Relaxed structures from a DFT study of Ti(N(CH3)2)2Cl2 adsorbed on Al-terminated γ-TiAl(110) precovered with 5.8 C2H5 per nm²

They can include metastable forms and reference structures, such as a clean host or a free molecule. Learned potentials proposed many of the starting structures, and made any amorphous part.

A slab (Al48C20Cl2H52N2Ti37), relaxed in rev-vdW-DF2 with the first 48 atoms held:
161
Lattice="12.1905 0 0 -4.0635 11.2331 0 0 0 30" pbc="T T F"
Al 0 1.404 6
Al 4.064 1.404 6
Al 8.127 1.404 6
Al 0 4.212 6
Al 4.064 4.212 6
Al 8.127 4.212 6
Al 0 7.021 6
Al 4.064 7.021 6
Al 8.127 7.021 6
Al 0 9.829 6
Al 4.064 9.829 6
Al 8.127 9.829 6
Ti 2.032 0 7.404
Ti 6.095 0 7.404
Ti 10.159 0 7.404
Ti 2.032 2.808 7.404
Ti 6.095 2.808 7.404
Ti 10.159 2.808 7.404
Ti -2.032 5.617 7.404
Ti 2.032 5.617 7.404
Ti 6.095 5.617 7.404
Ti -2.032 8.425 7.404
Ti 2.032 8.425 7.404
Ti 6.095 8.425 7.404
Al 0 1.404 8.808
Al 4.064 1.404 8.808
Al 8.127 1.404 8.808
Al 0 4.212 8.808
Al 4.064 4.212 8.808
Al 8.127 4.212 8.808
Al 0 7.021 8.808
Al 4.064 7.021 8.808
Al 8.127 7.021 8.808
Al 0 9.829 8.808
Al 4.064 9.829 8.808
Al 8.127 9.829 8.808
Ti 2.032 0 10.212
Ti 6.095 0 10.212
Ti 10.159 0 10.212
Ti 2.032 2.808 10.212
Ti 6.095 2.808 10.212
Ti 10.159 2.808 10.212
Ti -2.032 5.617 10.212
Ti 2.032 5.617 10.212
Ti 6.095 5.617 10.212
Ti -2.032 8.425 10.212
Ti 2.032 8.425 10.212
Ti 6.095 8.425 10.212
Al 4.086 1.409 11.595
Al 8.113 1.368 11.595
Al -0.015 4.188 11.605
Al 8.123 4.185 11.615
Al -0.014 6.984 11.6
Al 8.15 7.024 11.596
Al -0.004 9.8 11.617
Al 4.048 9.802 11.604
Al -0.005 1.423 11.698
Al 4.096 4.262 11.67
Al 4.059 7.038 11.699
Al 8.159 9.878 11.67
Ti 2.094 2.868 12.946
Ti 6.158 8.481 12.948
Ti 2.103 0.026 13.038
Ti 6.132 2.792 13.017
Ti 10.098 5.515 13.028
Ti 6.168 5.64 13.041
Ti -1.997 8.406 13.018
Ti 1.973 11.13 13.024
Ti 10.105 0.004 13.065
Ti 10.034 2.741 13.102
Ti 1.977 5.622 13.073
Ti 1.908 8.353 13.108
Al 7.944 1.296 14.303
Al 4.106 1.437 14.28
Al -0.007 4.112 14.261
Al -0.187 6.912 14.319
Al 8.169 7.051 14.285
Al 4.058 9.727 14.261
Al 7.972 4.214 14.723
Al -0.161 9.829 14.709
Al 8.576 9.842 14.75
Al 4.539 4.221 14.769
H 10.745 0.483 14.951
C 9.937 1.279 15.041
H 2.604 6.095 14.971
Al 1.22 1.491 15.11
H 10.512 2.264 15.074
C 1.8 6.895 15.055
Al 5.283 7.104 15.115
H 2.383 7.876 15.083
C 9.366 1.062 16.473
C 1.226 6.695 16.492
H 8.295 1.335 16.583
H 2.874 3.666 16.643
H 0.145 6.934 16.595
H 6.928 9.281 16.643
H 9.444 -0.001 16.744
H 5.948 0.069 16.693
C 3.905 4.055 16.689
C 8.279 4.324 16.727
C 7.952 9.69 16.677
C 0.155 9.964 16.707
H 1.336 5.644 16.793
H 10.018 5.652 16.791
H 10.436 3.945 16.924
H 2.312 9.603 16.921
C 0.764 1.912 17.026
C 4.828 7.511 17.029
H -0.573 10.73 17.033
H 4.831 2.111 17.141
H 0.807 3.014 17.105
H 7.563 5.096 17.06
H 8.915 7.77 17.142
H 4.849 8.615 17.115
H 7.863 10.688 17.134
H -0.295 1.653 17.192
H 9.895 1.667 17.226
H 7.943 3.391 17.21
C 9.681 4.693 17.221
H 3.83 5.047 17.16
H 3.775 7.236 17.205
H 1.731 7.334 17.231
H -0.157 9.031 17.207
C 1.554 10.366 17.175
C 8.849 8.797 17.544
C 4.777 3.135 17.554
H 5.813 3.498 17.623
H -2.31 9.176 17.592
H 2.688 1.52 18.005
H 6.76 7.178 18.022
C 1.622 1.286 18.133
H 5.657 5.797 18.12
C 5.703 6.895 18.129
H 1.528 0.191 18.151
H 9.726 4.788 18.32
H 1.606 10.515 18.267
H 4.392 3.05 18.587
H 8.48 8.715 18.581
H 7.56 1.073 18.697
H 5.179 10.368 18.956
H 1.326 1.656 19.131
H 5.372 7.22 19.13
C 7.414 1.002 19.791
H -0.19 9.353 19.793
H -0.691 11.064 19.893
H 6.386 1.317 20.012
Cl 2.364 7.731 19.975
C 4.942 10.414 20.036
H 8.114 1.714 20.269
N 3.583 10.885 20.259
H 5.081 9.401 20.447
C -0.375 10.185 20.485
H 5.678 11.078 20.529
Ti 2.485 9.649 21.153
H -1.212 9.908 21.153
N 0.819 10.49 21.256
H 4.404 1.274 21.678
C 4.708 0.348 22.203
H 5.642 0.55 22.745
H 3.928 0.103 22.947
Cl 3.376 9.344 23.193

A slab (Al48C20Cl2H52N2Ti37), relaxed in rev-vdW-DF2 with the first 48 atoms held:
161
Lattice="12.1905 0 0 -4.0635 11.2331 0 0 0 30" pbc="T T F"
Al 0 1.404 6
Al 4.064 1.404 6
Al 8.127 1.404 6
Al 0 4.212 6
Al 4.064 4.212 6
Al 8.127 4.212 6
Al 0 7.021 6
Al 4.064 7.021 6
Al 8.127 7.021 6
Al 0 9.829 6
Al 4.064 9.829 6
Al 8.127 9.829 6
Ti 2.032 0 7.404
Ti 6.095 0 7.404
Ti 10.159 0 7.404
Ti 2.032 2.808 7.404
Ti 6.095 2.808 7.404
Ti 10.159 2.808 7.404
Ti -2.032 5.617 7.404
Ti 2.032 5.617 7.404
Ti 6.095 5.617 7.404
Ti -2.032 8.425 7.404
Ti 2.032 8.425 7.404
Ti 6.095 8.425 7.404
Al 0 1.404 8.808
Al 4.064 1.404 8.808
Al 8.127 1.404 8.808
Al 0 4.212 8.808
Al 4.064 4.212 8.808
Al 8.127 4.212 8.808
Al 0 7.021 8.808
Al 4.064 7.021 8.808
Al 8.127 7.021 8.808
Al 0 9.829 8.808
Al 4.064 9.829 8.808
Al 8.127 9.829 8.808
Ti 2.032 0 10.212
Ti 6.095 0 10.212
Ti 10.159 0 10.212
Ti 2.032 2.808 10.212
Ti 6.095 2.808 10.212
Ti 10.159 2.808 10.212
Ti -2.032 5.617 10.212
Ti 2.032 5.617 10.212
Ti 6.095 5.617 10.212
Ti -2.032 8.425 10.212
Ti 2.032 8.425 10.212
Ti 6.095 8.425 10.212
Al 4.088 1.408 11.594
Al 8.112 1.368 11.6
Al -0.014 4.186 11.603
Al 8.123 4.184 11.616
Al -0.012 6.985 11.596
Al 8.148 7.025 11.594
Al -0.002 9.8 11.614
Al 4.048 9.804 11.607
Al -0.005 1.422 11.701
Al 4.096 4.261 11.668
Al 4.058 7.038 11.697
Al 8.156 9.879 11.673
Ti 2.099 2.866 12.948
Ti 6.153 8.482 12.95
Ti 2.109 0.022 13.032
Ti 6.132 2.792 13.019
Ti 10.1 5.515 13.019
Ti 6.166 5.641 13.04
Ti -1.996 8.408 13.016
Ti 1.972 11.131 13.027
Ti 10.101 0.006 13.074
Ti 10.033 2.739 13.106
Ti 1.981 5.62 13.07
Ti 1.908 8.356 13.105
Al 7.937 1.298 14.322
Al 4.106 1.432 14.28
Al -0.006 4.109 14.257
Al -0.185 6.912 14.304
Al 8.167 7.052 14.277
Al 4.055 9.728 14.266
Al 4.498 4.224 14.741
Al 7.961 4.218 14.721
Al -0.153 9.831 14.72
Al 8.545 9.845 14.718
H 10.719 0.479 14.976
H 2.609 6.101 14.96
C 9.921 1.284 15.062
Al 1.221 1.48 15.106
H 10.507 2.262 15.083
C 1.798 6.895 15.053
Al 5.282 7.101 15.117
H 2.371 7.881 15.089
C 9.352 1.089 16.503
C 1.231 6.668 16.487
H 8.281 1.361 16.614
H 0.16 6.934 16.606
H 6.881 9.307 16.604
C 7.91 9.702 16.639
H 2.882 3.64 16.658
C 3.909 4.042 16.675
C 8.356 4.371 16.708
H 1.317 5.604 16.749
H 10.094 5.697 16.66
C 0.152 9.931 16.724
H 5.972 0.002 16.798
H 9.434 0.032 16.794
H 10.519 3.987 16.751
H 2.304 9.523 16.927
C 0.778 1.882 17.022
C 4.826 7.487 17.041
H 4.863 2.106 17.085
H 0.831 2.983 17.106
C 9.788 4.735 17.107
H 3.838 5.033 17.15
H 7.668 5.161 17.059
H 8.841 7.766 17.099
H 4.838 8.588 17.139
H -0.555 10.711 17.059
H 7.836 10.698 17.103
H -0.283 1.639 17.197
H 9.882 1.708 17.244
H 8.043 3.455 17.236
H 3.774 7.197 17.201
H 1.764 7.271 17.239
H -0.197 9 17.201
C 1.557 10.28 17.223
C 4.823 3.129 17.5
H 5.861 3.496 17.52
C 8.796 8.796 17.5
H -2.356 9.158 17.539
H 2.696 1.504 18.024
H 6.757 7.15 18.028
H 1.569 0.142 18.1
C 1.633 1.239 18.122
H 5.656 5.768 18.131
C 5.701 6.866 18.14
H 9.918 4.804 18.199
H 1.601 10.37 18.324
H 8.435 8.726 18.542
H 4.492 3.036 18.551
H -1.338 7.228 18.779
H 0.802 4.491 18.92
H 1.298 1.559 19.123
H 5.383 7.198 19.144
H 2.135 5.609 19.341
H 2.36 3.84 19.492
C 1.634 4.662 19.623
H 8.745 6.12 19.662
H 0.15 7.096 19.769
C -0.946 7.156 19.811
Cl 10.752 2.664 20.1
H -1.221 8.093 20.332
N -1.494 6.003 20.494
C 9.247 6.052 20.645
N 1.148 4.724 20.993
H 8.874 5.145 21.148
Ti -0.691 4.476 21.237
H 8.945 6.924 21.254
H 2.714 5.906 21.773
H 2.949 4.143 21.934
C 2.194 4.951 21.974
H 1.773 4.987 22.985
Cl -1.186 4.384 23.414

A slab (Al48C20Cl2H52N2Ti37), relaxed in rev-vdW-DF2 with the first 48 atoms held:
161
Lattice="12.1905 0 0 -4.0635 11.2331 0 0 0 30" pbc="T T F"
Al 0 1.404 6
Al 4.064 1.404 6
Al 8.127 1.404 6
Al 0 4.212 6
Al 4.064 4.212 6
Al 8.127 4.212 6
Al 0 7.021 6
Al 4.064 7.021 6
Al 8.127 7.021 6
Al 0 9.829 6
Al 4.064 9.829 6
Al 8.127 9.829 6
Ti 2.032 0 7.404
Ti 6.095 0 7.404
Ti 10.159 0 7.404
Ti 2.032 2.808 7.404
Ti 6.095 2.808 7.404
Ti 10.159 2.808 7.404
Ti -2.032 5.617 7.404
Ti 2.032 5.617 7.404
Ti 6.095 5.617 7.404
Ti -2.032 8.425 7.404
Ti 2.032 8.425 7.404
Ti 6.095 8.425 7.404
Al 0 1.404 8.808
Al 4.064 1.404 8.808
Al 8.127 1.404 8.808
Al 0 4.212 8.808
Al 4.064 4.212 8.808
Al 8.127 4.212 8.808
Al 0 7.021 8.808
Al 4.064 7.021 8.808
Al 8.127 7.021 8.808
Al 0 9.829 8.808
Al 4.064 9.829 8.808
Al 8.127 9.829 8.808
Ti 2.032 0 10.212
Ti 6.095 0 10.212
Ti 10.159 0 10.212
Ti 2.032 2.808 10.212
Ti 6.095 2.808 10.212
Ti 10.159 2.808 10.212
Ti -2.032 5.617 10.212
Ti 2.032 5.617 10.212
Ti 6.095 5.617 10.212
Ti -2.032 8.425 10.212
Ti 2.032 8.425 10.212
Ti 6.095 8.425 10.212
Al 4.086 1.409 11.593
Al 8.114 1.368 11.6
Al -0.016 4.186 11.605
Al 8.125 4.182 11.615
Al -0.014 6.985 11.597
Al 8.151 7.024 11.592
Al -0.003 9.803 11.613
Al 4.048 9.803 11.606
Al -0.007 1.42 11.698
Al 4.092 4.263 11.674
Al 4.057 7.039 11.701
Al 8.159 9.878 11.67
Ti 2.088 2.864 12.949
Ti 6.16 8.482 12.947
Ti 2.106 0.025 13.034
Ti 6.131 2.793 13.02
Ti 10.101 5.512 13.022
Ti 6.175 5.641 13.031
Ti -1.992 8.409 13.01
Ti 1.971 11.133 13.026
Ti 10.104 0.003 13.074
Ti 10.037 2.735 13.11
Ti 1.972 5.623 13.07
Ti 1.902 8.36 13.108
Al 7.94 1.294 14.316
Al 4.1 1.436 14.277
Al -0.01 4.11 14.264
Al -0.192 6.917 14.312
Al 8.175 7.05 14.276
Al 4.055 9.724 14.264
Al 4.431 4.236 14.678
Al 7.982 4.215 14.713
Al -0.161 9.833 14.723
Al 8.585 9.839 14.734
H 10.726 0.47 14.975
H 2.583 6.092 14.97
C 9.92 1.267 15.067
Al 1.21 1.48 15.115
H 10.496 2.25 15.101
C 1.789 6.902 15.057
Al 5.287 7.111 15.109
H 2.38 7.879 15.077
C 9.347 1.045 16.502
C 1.225 6.714 16.5
H 8.27 1.294 16.614
H 2.77 3.709 16.579
C 3.8 4.1 16.603
H 0.157 6.994 16.615
H 6.943 9.254 16.622
H 5.953 0.132 16.666
C 8.296 4.327 16.715
H 10.05 5.634 16.733
C 7.974 9.644 16.652
C 0.177 10.002 16.721
H 1.304 5.658 16.796
H 5.387 11.222 16.79
H 10.446 3.929 16.944
H 2.344 9.679 16.915
C 0.739 1.863 17.035
C 4.852 7.479 17.037
H -0.557 10.762 17.045
H 4.713 2.156 17.064
H 0.744 2.965 17.13
H 3.738 5.097 17.065
H 7.58 5.098 17.051
H 8.907 7.695 17.059
H 7.901 10.626 17.143
H -0.312 1.565 17.187
H 7.964 3.391 17.198
C 9.699 4.699 17.202
H 3.79 7.229 17.198
H 1.767 7.335 17.23
H 4.915 8.578 17.154
H -0.117 9.075 17.243
C 1.577 10.433 17.168
H 9.867 1.664 17.25
C 4.695 3.192 17.449
H 5.739 3.539 17.446
C 8.863 8.714 17.486
H -2.288 9.073 17.534
H 6.782 7.047 17.984
H 1.558 0.152 18.141
C 1.603 1.25 18.147
H 2.66 1.536 18.05
H 5.627 5.706 18.072
C 5.718 6.8 18.107
H 9.74 4.845 18.297
H 1.639 10.609 18.256
H 4.366 3.141 18.503
H 8.498 8.618 18.523
H 6.817 2.245 18.951
H 1.265 1.58 19.144
H 5.439 7.122 19.124
H 3.491 8.423 19.368
H 9.233 2.734 19.452
H 1.73 8.623 19.596
Cl 6.084 10.136 19.627
H 5.952 1.081 19.99
C 6.729 1.856 19.982
C 2.703 8.555 20.119
N 7.995 1.32 20.432
C 9.065 2.308 20.459
H 6.401 2.698 20.623
H 10.011 1.857 20.797
H 2.675 7.657 20.766
N 2.944 9.751 20.905
Ti 4.459 10.848 21.003
H 8.821 3.136 21.151
H 0.928 10.219 21.351
C 1.891 10.047 21.867
H 2.133 10.951 22.448
H 1.759 9.214 22.582
Cl 5.158 11.034 23.134

A slab (Al48C20Cl2H52N2Ti37), relaxed in rev-vdW-DF2 with the first 48 atoms held:
161
Lattice="12.1905 0 0 -4.0635 11.2331 0 0 0 30" pbc="T T F"
Al 0 1.404 6
Al 4.064 1.404 6
Al 8.127 1.404 6
Al 0 4.212 6
Al 4.064 4.212 6
Al 8.127 4.212 6
Al 0 7.021 6
Al 4.064 7.021 6
Al 8.127 7.021 6
Al 0 9.829 6
Al 4.064 9.829 6
Al 8.127 9.829 6
Ti 2.032 0 7.404
Ti 6.095 0 7.404
Ti 10.159 0 7.404
Ti 2.032 2.808 7.404
Ti 6.095 2.808 7.404
Ti 10.159 2.808 7.404
Ti -2.032 5.617 7.404
Ti 2.032 5.617 7.404
Ti 6.095 5.617 7.404
Ti -2.032 8.425 7.404
Ti 2.032 8.425 7.404
Ti 6.095 8.425 7.404
Al 0 1.404 8.808
Al 4.064 1.404 8.808
Al 8.127 1.404 8.808
Al 0 4.212 8.808
Al 4.064 4.212 8.808
Al 8.127 4.212 8.808
Al 0 7.021 8.808
Al 4.064 7.021 8.808
Al 8.127 7.021 8.808
Al 0 9.829 8.808
Al 4.064 9.829 8.808
Al 8.127 9.829 8.808
Ti 2.032 0 10.212
Ti 6.095 0 10.212
Ti 10.159 0 10.212
Ti 2.032 2.808 10.212
Ti 6.095 2.808 10.212
Ti 10.159 2.808 10.212
Ti -2.032 5.617 10.212
Ti 2.032 5.617 10.212
Ti 6.095 5.617 10.212
Ti -2.032 8.425 10.212
Ti 2.032 8.425 10.212
Ti 6.095 8.425 10.212
Al 4.084 1.41 11.589
Al 8.117 1.369 11.605
Al -0.015 4.189 11.608
Al 8.126 4.182 11.621
Al -0.015 6.984 11.601
Al 8.15 7.02 11.592
Al -0.005 9.802 11.61
Al 4.048 9.805 11.604
Al -0.006 1.421 11.7
Al 4.095 4.264 11.67
Al 4.057 7.039 11.697
Al 8.156 9.873 11.67
Ti 2.091 2.873 12.948
Ti 6.149 8.476 12.944
Ti 2.103 0.019 13.023
Ti 6.128 2.788 13.015
Ti 10.104 5.512 13.031
Ti 6.169 5.641 13.045
Ti -1.992 8.403 13.018
Ti 1.967 11.134 13.025
Ti 10.043 2.739 13.125
Ti 1.98 5.63 13.076
Ti 1.901 8.364 13.098
Ti 6.045 11.232 13.072
Al 7.937 1.294 14.316
Al 4.088 1.436 14.266
Al -0.002 4.125 14.274
Al -0.18 6.923 14.326
Al 8.173 7.047 14.271
Al 4.054 9.72 14.257
Al 4.516 4.221 14.747
Al 7.945 4.215 14.733
Al -0.156 9.843 14.723
Al 8.559 9.834 14.722
H 10.725 0.456 14.968
Al 1.125 1.487 15.048
H 2.602 6.111 14.96
C 1.819 6.935 15.039
H 2.434 7.902 15.02
C 9.909 1.239 15.094
H 10.464 2.231 15.148
Al 5.305 7.091 15.132
C 9.374 0.95 16.53
C 1.297 6.818 16.505
H 2.756 3.867 16.568
H 0.194 6.898 16.616
H 7.206 8.755 16.613
C 7.913 9.601 16.632
H 5.963 0.145 16.736
H 8.383 1.396 16.735
C 3.845 4.021 16.654
C 8.223 4.333 16.736
C 0.163 10.046 16.722
H 5.203 11.097 16.669
H 10.125 5.413 16.828
H 4.286 1.889 16.948
H 1.572 5.839 16.919
H 8.71 6.467 16.901
H 2.326 9.678 16.897
C 0.758 1.784 16.997
H -0.961 3.16 17.005
H 0.609 3.971 17.034
H 7.313 10.465 16.955
H -0.546 10.842 17.018
H 8.631 3.386 17.124
C 4.861 7.466 17.061
H 1.714 7.608 17.145
H 7.212 4.422 17.171
H 3.98 4.963 17.208
C 9.099 5.486 17.229
H 3.812 7.168 17.223
H 4.87 8.568 17.161
C 1.57 10.428 17.189
H 10.053 1.335 17.308
H -0.186 9.143 17.252
H 0.218 0.925 17.422
C 4.463 2.862 17.443
C 0.064 3.086 17.405
H -2.527 8.488 17.352
H 1.766 1.746 17.458
H 5.557 2.961 17.545
C -3.168 9.334 17.652
H -2.509 10.207 17.758
H 5.743 5.751 18.121
H 6.788 7.177 18.078
C 5.742 6.851 18.159
H 9.166 5.528 18.331
H 1.634 10.543 18.287
H 4.039 2.777 18.46
H -0.009 3.185 18.5
H 8.616 9.105 18.653
H 1.676 5.114 19.172
H 5.391 7.142 19.164
H 3.784 0.568 19.439
H -1.917 11.13 19.695
H 2.93 4.133 19.977
H -0.683 4.982 20.033
C 2.015 4.714 20.148
C 3.036 0.287 20.204
Cl 11.565 0.927 20.399
N 0.988 3.889 20.748
H 2.259 5.58 20.793
H -0.592 10.71 20.82
N 2.688 1.431 21.031
C -0.26 4.603 20.983
H 4.594 2.353 21.055
Ti 0.993 2.126 21.405
H -1.013 3.942 21.442
H -0.105 5.459 21.665
C 3.816 1.998 21.757
H 4.271 1.247 22.428
H 3.496 2.851 22.375
Cl 0.702 2.269 23.627
